Formula  Space group  System  Functional  Remark  Result
CsRbNi2Cr3O12  P213  temperature: 300  Boltzmann equation in r2SCAN+U  without scattering by spins  average lattice thermal conductivity at 300 K from the Boltzmann transport equation with r2SCAN+U 1.04 W m⁻¹ K⁻¹; minimum over directions of the lattice thermal conductivity κl at 300 K from Boltzmann transport using r2SCAN with a Hubbard U correction 1.04 W m⁻¹ K⁻¹; lattice thermal conductivity anisotropy κ_max/κ_min at 300 K (r2SCAN+U, BTE) 1.00
rhombohedral YSc2Zr2N5  R3m  -  r2SCAN meta-GGA  -  D_calc 5.85 g/cm3; ΔE vs. competing phases 27 meV per atom; density of states at the Fermi energy 0.20 per eV per atom
MoTeO6  R-3  -  HSE06 hybrid DFT  -  electronic contribution to the dielectric constant 5.36; frequency of the lowest Γ-point optical mode 161 cm^-1; highest Γ-point phonon frequency including LO–TO splitting 991 cm^-1; mean polar phonon frequency 173 cm^-1
hexagonal BeAlSiO3N  P63/m  -  r2SCAN meta-GGA  -  mean atomic volume 10.0 A^3/atom
orthorhombic LaAlN2 (010) surface  Pna21  -  r2SCAN meta-GGA  -  E_surf 1.16 J/m²
hexagonal Zr2TaB6 (0001) surface  P6/mmm  -  r2SCAN meta-GGA  -  E_surf 3.31 J/m²
hexagonal W2Re2CN  P-6m2  -  r2SCAN meta-GGA  -  D_calc 17.97 g/cm3; ΔE vs. competing phases 41 meV per atom; cohesive energy per atom 7.42 eV atom⁻¹; density of states at the Fermi energy 0.31 per eV per atom
SbICl2  Pnma  -  r2SCAN+D3  -  wavenumber of the strongest IR band 279 cm^-1; integrated intensity of the strongest infrared band 241 km/mol per formula unit; ΣI_IR/V (all modes) 4.31 km/mol per Å³; strongest IR peak intensity normalized to the sum of all IR intensities 42 %; highest Γ-point phonon frequency without LO–TO splitting 334 cm^-1
BaCu6O4  Pbcn  temperature: 300  Boltzmann equation in PET-MAD, on a structure that the potential relaxed and DFT didn't  -  MLIP-BTE ⟨κ_lat⟩ at 300 K 1.02 W m⁻¹ K⁻¹; MLIP-BTE lattice thermal conductivity κL in the best-conducting direction at 300 K 1.23 W m⁻¹ K⁻¹; lattice contribution to the thermal conductivity at 300 K, minimized over direction (Boltzmann equation, ML interatomic potential) 0.91 W m⁻¹ K⁻¹; anisotropy factor κ_lat(max)/κ_lat(min) at T = 300 K from the BTE with MLIP force constants 1.35; mean lattice contribution to the thermal conductivity at 300 K with all elements monoisotopic (Boltzmann equation, machine-learnt potential) 1.02 W m⁻¹ K⁻¹; mean frequency-normalised phonon linewidth at 300 K from MLIP-based Boltzmann transport 3.44 %
monoclinic Pb4S7  C2  temperature: 300, bands: hse06, carriers: holes, doping: 19  strained cells' stresses (r2SCAN+rVV10)  -  longitudinal elastic constant supplied to AMSET 51 GPa
LiLuTi2O6  Pnma  -  r2SCAN with the gap of HSE06, with independent particles  -  largest principal static electronic refractive index n(0) 2.28; single-oscillator energy E0 7.7 eV
tetragonal Ag4CuI5  I-4  -  r2SCAN+rVV10  -  mean atomic volume 32.8 A^3/atom
orthorhombic Tb5P2S3  Immm  -  r2SCAN meta-GGA  -  minimum principal-axis plasma energy ħω_p,min 5.03 eV; second-largest principal plasma energy ħω_p as a fraction of the largest 0.92; solar absorption efficiency of a flat surface 41 %; luminous transmittance in daylight (200 nm film) 7 %; −Re(ε)/Im(ε) at a wavelength of 555 nm 0.00; optical reflectivity at a wavelength of 555 nm 8 %
monoclinic KTlGa2Te3 (111) surface  P2/m  -  r2SCAN+rVV10  -  E_surf 0.38 J/m²
cubic LuCoTe  F-43m  temperature: 300, bands: hse06, carriers: holes, doping: 19  perturbation theory (r2SCAN)  -  optical dielectric constant (AMSET input) 17.3
orthorhombic BaCdSiS4  Ama2  -  r2SCAN+rVV10  -  mean atomic volume 25.9 A^3/atom